Simulation summary

With PBEsol ΔSCF on r2SCAN+rVV10 geometries, we obtain for a C atom (in C4H10Al; bonded to 2 H, C and Al; C-C 1.54 Å, C-Al 1.97 Å) of the adsorbed product of the step O-H* + AlEt3 → O-AlEt2* + C2H6 on (101) surface of α-cristobalite SiO₂ with a single-silanol density of 4.9 nm⁻² (coverage 0.61 per nm²) (remark: not checked against measurements; the product may have lower forms) a C 1s core-level shift vs. C bonded to 2 H, C and Al in gas-phase Al(C2H5)3 of -0.40 eV.

Calculations on a C atom (in CH3; bonded to 3 H, and to Si of the surface) of reacted AlMe2(OiPr) (split into C4H10AlO (on Si) and CH3 (on Si)) on adsorbate-free Si(100) with buckled Si-Si dimers in a p(2×2) arrangement (coverage 0.85 per nm²) with PBEsol ΔSCF on r2SCAN+rVV10 geometries (remark: not checked against measurements; other products may be lower) yield a chemical shift of the carbon 1s binding energy relative to carbon bound to 3 H and Al in dimethylaluminium isopropoxide vapour of -0.70 eV.

Calculations on a C atom (bonded to 3 H and Si; one of 2 alike) of intact adsorbed SiMe2(NMe2)2 on bare Ru(0001) (coverage 0.99 per nm²) with RPBE ΔSCF on r2SCAN+rVV10 geometries (remark: not checked against measurements; the hole is probably overscreened in this small cell) yield an EB(C 1s) + Φ(adsorbate-free surface) − EB(C 1s, C bonded to 3 H and Si in SiMe2(NMe2)2 gas) of -0.20 eV.

With HSE06 ΔSCF on r2SCAN+rVV10 geometries, we obtain for a C atom (bonded to 2 O and C) of intact adsorbed acetic acid on OH-terminated amorphous HfO₂ (6.7 OH nm⁻²) (coverage 0.84 per nm²) (remark: not checked against measurements; one small patch, and a learned potential made the glass; less sure, as electrons probably drifted into a level that the hole pulls down) a C 1s core-electron binding energy shift (ΔCEBE) relative to C bound to 2 O and C in an isolated AcOH molecule of -1.15 eV.

With RPBE ΔSCF on r2SCAN+rVV10 geometries, we obtain for a C atom (in C3H9Si; bonded to 3 H and Si, and to Mo of the surface; one of 2 alike) of the adsorbed product of the step SiMe3(NMe2) → SiMe3* + NMe2* on bare Mo(110) (coverage 0.89 per nm²) (remark: not checked against measurements; the product may have lower forms) a C 1s core-level shift vs. C bound to 3 H and Si in gas-phase DMATMS after adding the work function of the adsorbate-free surface of -1.20 eV.

With r2SCAN ΔSCF, we obtain for a Cᵢ center in sapphire (aluminium oxide) (charge 0, atom: C with 1 O at 1.31 Å and 2 Al at 1.91 to 1.96 Å, part of the defect) (remark: such values missed their lab check; less sure, as charge may have moved towards the hole) a C 1s BE shift referenced to the carbon-on-aluminum defect with charge +1 of -7.28 eV and a C 1s XPS shift due to final-state effects (referenced to carbon substituting for aluminum in the +1 charge state) of -0.20 eV.